With a mean-field microkinetic model on RPBE//rev-vdW-DF2 (worse than guessing on published processes), we obtain for thermal ALD of Mo3Si on Si-terminated Mo3Si(110) from MoH2Cp2, then Si2H6 (doses: 10 Pa for 2 s then 100 Pa for 10 s, with 5 s purges) (remark: this model missed its lab check; growth from the precursor alone may be false; the model has no sink for the precursor's carbon, so any that stays limits growth; no growth of Mo3Si; that may be false, as this functional puts deposition too far uphill) a net GPC (Mo, 100 °C) of 0.00 atoms/nm², a net GPC (Si, 100 °C) of 0.00 atoms/nm², a net GPC (Mo, 200 °C) of 0.00 atoms/nm² and a net GPC (Si, 200 °C) of 0.00 atoms/nm².
Calculations on thermal ALD of Mo on Mo(110) from MoO2(acac)2, then N2O (doses: 10 Pa for 2 s then 100 Pa for 10 s, with 5 s purges, acac: acetylacetonate) with a mean-field microkinetic model on RPBE//rev-vdW-DF2 (worse than guessing on published processes) (remark: this model missed its lab check; the model has no sink for the precursor's carbon, so any that stays limits growth; saturation is unsure, as dense layers rebuild the surface; no growth of Mo, with solid C favoured; that may be false, as this functional puts deposition too far uphill) yield a net GPC (Mo, 100 °C) of 0.00 atoms/nm² and a net GPC (Mo, 200 °C) of 0.00 atoms/nm².
Calculations on thermal ALD of MoSi2 on Si-terminated tetragonal MoSi2(112) from MoH2Cp2, then Si2Cl6, then H2 (doses: 10 Pa for 2 s then 100 Pa for 10 s then 100 Pa for 10 s, with 5 s purges) with a mean-field microkinetic model on r²SCAN+rVV10//rev-vdW-DF2 (worse than guessing on published processes) (remark: this model missed its lab check; growth from the precursor alone may be false; the model has no sink for the precursor's carbon, so any that stays limits growth; no growth of MoSi2; that may be false, as this functional puts deposition too far uphill; not yet steady) yield a net GPC (Mo, 100 °C) of 0.00 atoms/nm² and a net GPC (Si, 100 °C) of 0.0074 atoms/nm².